Computed values

Formula	Case	Theory	Remark	Result
unsupported (100) slab of rutile SnO2 (space group P42/mnm) containing 6 cation layers	2×1 slab, both faces treated alike, 1 × (2 N substituting 3 O) per face, per 30 Å² cell	r2SCAN+rVV10	not checked against measurements	effective CN in cation plane 1, numbered from the surface inward and averaged over both faces 3.9; effective CN in cation plane 2, numbered from the surface inward and averaged over both faces 5.6; effective CN in cation plane 3, numbered from the surface inward and averaged over both faces 6.0
free-standing brookite TiO2 nanosheet with (111) faces and 4 cation layers	hkl in the 9.2 × 5.4 × 5.1 Å cell setting, 4 HF/74 Å² adsorbed on each face	r2SCAN+rVV10	not checked against measurements	effective CN in cation plane 1, numbered from the surface inward and averaged over both faces 5.4; effective CN in cation plane 2, numbered from the surface inward and averaged over both faces 5.8
a free-standing (101) film of 8 cation layers cut from polar orthorhombic (Pca21) Hf0.5Zr0.5O2	polar axis c, Hf and Zr in alternate planes, with 1 × (O replaced by 2 Cl) on each face per 37 Å² cell	r2SCAN+rVV10	not checked against measurements; it may have no barrier to the lower form; only metastable	effective coordination number in cation layer 1, counted from the positively polarized surface 5.5; effective coordination number in cation layer 2, counted from the positively polarized surface 6.0; effective coordination number in cation layer 3, counted from the positively polarized surface 6.6; effective coordination number in cation layer 4, counted from the positively polarized surface 6.3; effective coordination number in cation layer 5, counted from the positively polarized surface 6.3; effective coordination number in cation layer 6, counted from the positively polarized surface 6.5
m-HfO2 (100) slab in vacuum (P21/c, 6 cation layers)	2 N substituted for 3 O, 1× per 27 Å² surface cell on each side	r2SCAN+rVV10	not checked against measurements	effective CN in cation plane 1, numbered from the surface inward and averaged over both faces 4.6; effective CN in cation plane 2, numbered from the surface inward and averaged over both faces 6.6; effective CN in cation plane 3, numbered from the surface inward and averaged over both faces 6.8